Computed values

We ran r2SCAN+rVV10 on the etch step (*Si)GeBr3 → *SiBr + GeBr2(g) (GeBr2 leaving) on Si(111) with one H bonded to every outermost Si atom (1.15 nm^2 surface supercell) (remark: this method missed its lab check on barriers) and found that its activation barrier is 1.08 eV and its reverse barrier (from the adsorbed products) is 0.67 eV. We ran RPBE//r2SCAN+rVV10 on the reaction O-HfCl3* + iPrOH → O-HfCl2(OiPr)* + HCl (co-reactant's ligand exchange; following O-H* + HfCl4 → O-HfCl3* + HCl; the grafted Hf is bonded to one O and one OH of the surface) on α-cristobalite SiO2(101) with 4.9 single silanols per nm² (1.63 nm² cell) (remark: r2SCAN+rVV10 missed its lab check on barriers) and found that its activation barrier (from the adsorbed state) is 0.76 eV, its transition-state energy (relative to the separated reactants) is 0.46 eV, its reverse barrier (from the adsorbed products) is 0.16 eV and its overall barrier (largest rise from any state to a later one, desorption included) is 0.76 eV.